| formula | theory | remark | Eth (thermochemical, 0 K) [eV] |
|---|---|---|---|
| reaction Co(CO)(NO)(PH₃)(g) + e⁻ → Co(NO)(PH₃)⁻(g) + CO(g) | CCSD(T)//ωB97X-D3(BJ) | not checked against measurements; some of this molecule's thresholds have a large triples correction | 1.18 |
| gas-phase dissociative ionization e⁻ + RhMeCl2 → RhCl2⁺ + CH3 + 2 e⁻ | CCSD(T)//ωB97X-D3(BJ) | not checked against measurements; a ground state's spin is unsure | 12.18 |
| Br-loss channel forming WBr₅⁻ in DEA to gaseous WBr₆ | B2GP-PLYP-D3(BJ)//ωB97X-D3(BJ) | not checked against measurements | -1.59 |
| gas-phase ion-pair formation e⁻ + SiMe3Et → SiMe2Et⁺ + CH3⁻ + e⁻ | CCSD(T)//ωB97X-D3(BJ) | not checked against measurements | 10.06 |
| the gas-phase dissociative ionization e⁻ + TaCl(OMe) → Ta(OMe)⁺ + Cl + 2 e⁻ | PBE0-D3(BJ)//ωB97X-D3(BJ) | not checked against measurements; a ground state's spin is unsure | 11.76 |
| gas-phase dissociative ionization e⁻ + InMeBr2 → InMeBr⁺ + Br + 2 e⁻ | CCSD(T)//ωB97X-D3(BJ) | not checked against measurements | 10.26 |
| the gas-phase ion-pair formation e⁻ + ReCl5 → ReCl4⁺ + Cl⁻ + e⁻ | ωB97M-V//ωB97X-D3(BJ) | not checked against measurements | 7.33 |
| gas-phase ion-pair formation e⁻ + As(OMe)3 → As(OMe)2⁺ + OCH3⁻ + e⁻ | r²SCAN-D4//ωB97X-D3(BJ) | not checked against measurements | 8.66 |
| WBr₂⁺ + Br + 2e⁻ channel in electron ionization of gaseous WBr₃ | ωB97M-V//ωB97X-D3(BJ) | not checked against measurements | 11.66 |
| the gas-phase dissociative ionization e⁻ + disilazane → NSi2H6 + H⁺ + 2 e⁻ | B2GP-PLYP-D3(BJ)//ωB97X-D3(BJ) | not checked against measurements | 18.20 |
| gas-phase dissociative ionization e⁻ + InH(OiPr) → In(OiPr)⁺ + H + 2 e⁻ | r²SCAN-D4//ωB97X-D3(BJ) | not checked against measurements | 9.14 |
| WCl₄(OH₂) + Cl⁻ channel of DEA to gaseous WCl₅(OH₂) | ωB97M-V//ωB97X-D3(BJ) | not checked against measurements | -1.04 |
| gas-phase dissociative electron attachment e⁻ + GeMe2(tBu) → GeMe2 + tBu⁻ | ωB97M-V//ωB97X-D3(BJ) | not checked against measurements; a structure keeps a stray imaginary mode | 1.78 |
| the gas-phase dissociative ionization e⁻ + AsH(vinyl) → AsH⁺ + C2H3 + 2 e⁻ | ωB97M-V//ωB97X-D3(BJ) | not checked against measurements | 12.45 |
| gas-phase dissociative ionization e⁻ + GeH2Et → GeHEt⁺ + H + 2 e⁻ | ωB97M-V//ωB97X-D3(BJ) | not checked against measurements | 10.47 |
| reaction GaH(OH)(g) + e⁻ → GaH(g) + OH⁻(g) | r²SCAN-D4//ωB97X-D3(BJ) | not checked against measurements | 1.48 |